compound, symmetry, theory, density [g/cm³], cohesive energy [eV/atom]
K2TiOF4, Pnma, r2SCAN+rVV10, 3.14, 5.08